Q: What does AM05 give for TaAu<sub>6</sub>Ni (P4/mmm)?
A: The calculated band gap is 0.00 eV.